DFT results

## LaSnO (space group P4/nmm)
HSEsol results
near-Fermi-level density of states (DOS, window half-width ≈ 0.2 eV): 0.197 states/eV per atom